r2SCAN gives an As–vacancy defect pair ($\mathrm{As_{Te}}$–$\mathrm{V_{Te}}$) in sphalerite-type CdTe (net charge +1 e) (remark: such values missed their lab check, which had only other elements) a Cd 3d binding energy shift relative to defect-free bulk in the initial-state approximation (single atom 2.0 Å from the defect centre) of 0.22 eV, a mean initial-state Cd 3d binding energy shift of 2 atoms at 3.5 Å from the defect centre, relative to the pristine crystal of -0.07 eV, a mean initial-state Te 3d binding energy shift of 2 atoms at 4.0 Å from the defect centre, relative to the pristine crystal of 0.29 eV, a mean initial-state Cd 3d binding energy shift of 2 atoms at 4.2 Å from the defect centre, relative to the pristine crystal of 0.65 eV, a Cd 3d binding energy shift relative to defect-free bulk in the initial-state approximation (single atom 4.7 Å from the defect centre) of -0.15 eV and a Te 3d binding energy shift relative to defect-free bulk in the initial-state approximation (single atom 5.2 Å from the defect centre) of 0.12 eV.